First-principles data

PBEsol run on face-centered cubic gold, +0.75% (111) biaxial strain finished: extinction coefficient at 193 nm = 1.425
HSE06 run on Pt4Ti2HfSb4 (Ama2) finished: energy relative to the I-42m ordering = -3.137 meV/atom
mBJ run on MgZnC (P-43m) finished: theoretical Eg = 1.63 eV
HSE06 run on HfNbMoS6 (R3) (remark: not the ground state) finished: density of electronic states g(E) within roughly 0.2 eV on either side of the Fermi level = 0.072 states/eV per atom, spin polarization P close to the Fermi level = 57.89 %, max. atomic spin moment ms = 2.060 Bohr magnetons
HSEsol run on PbK2Br6 (I4/m) finished: theoretical smallest direct gap = 1.723 eV, median of the optical transition energies = 7.312 eV
HSE06 run on HfRb2Cl4Br2 (C2/m) finished: theoretical Eg = 4.98 eV
r2SCAN run on beta-caesium lead bromide, under biaxial strain of +2.4% in the (001) plane, other dimensions fixed finished: electron band mass = 0.25 m_e
r²SCAN+rVV10 run on TiHf4Se5Te5 (P3m1) finished: calculated density = 7.256 g cm⁻³, mean nearest-neighbour (NN) spacing = 2.730 Å, cell parameter a = 3.817 Å, cell length c = 32.55 Å, average Ti-site bond length (6 nearest neighbors) = 2.696 Å
PBEsol run on Mo3Au2 (I4/mmm) finished: density of electronic states g(E) within roughly 0.2 eV on either side of the Fermi level = 0.838 states/eV per atom, Hill-averaged shear modulus GH = 62.54 GPa, VRH-averaged elastic modulus E = 171.2 GPa, C11 = 243.7 GPa, C12 = 195.2 GPa, C13 = 199.2 GPa
PBEsol run on Ga4Co2Fe (I4/mmm), +2.4% (001) biaxial strain finished: cell parameter a = 5.738 Å, cell length c = 5.539 Å, calculated density = 8.244 g cm⁻³, mean nearest-neighbour (NN) spacing = 2.456 Å, smallest first-neighbour distance of gallium = 2.456 Å, largest Ga–ligand distance in the first coordination shell = 2.456 Å
r2SCAN run on Ag5Ta (C2/m) finished: average Ag-site bond length (12 nearest neighbors) = 2.900 Å
r2SCAN run on YPdAu4 (R3m) finished: density of electronic states g(E) within roughly 0.2 eV on either side of the Fermi level = 0.473 states/eV per atom